{"formula": "Na₂BiSbO₆", "sg": "R3", "xc": "DFT (r2SCAN)", "mean atomic volume [Å³/atom]": 13.6}
{"formula": "In₂Ta₄O₁₁", "sg": "R-3c", "xc": "hybrid DFT (HSE06)", "mean atomic volume [Å³/atom]": 12.6}
{"formula": "WOBr₂", "sg": "C2/m", "xc": "optB86b-vdW", "mean atomic volume [Å³/atom]": 21.6}
{"formula": "CuPN2", "sg": "I-42d", "xc": "r2SCAN+rVV10", "mean atomic volume [Å³/atom]": 9.5}
{"formula": "Sm2Zr2O7", "sg": "Fd-3m", "xc": "DFT (r2SCAN)", "mean atomic volume [Å³/atom]": 13.6}
{"formula": "KNa2BN2", "sg": "I4/mmm", "xc": "rev-vdW-DF2", "mean atomic volume [Å³/atom]": 15.2}
{"formula": "potassium hexatitanate", "sg": "C2/m", "xc": "hybrid DFT (HSE06)", "mean atomic volume [Å³/atom]": 15.1}
{"formula": "Mg6HfO8", "sg": "Fm-3m", "xc": "DFT (r2SCAN)", "mean atomic volume [Å³/atom]": 10.5}